First-principles data

According to rev-vdW-DF2, H2* on CO-precovered Ru(0001), 9.8 CO nm⁻² (1.02 nm² surface supercell) has a d_min(H–Ru), adsorbate H to surface Ru of 1.85 Å and a hydrogen–hydrogen bond length in the adsorbate of 0.83 Å.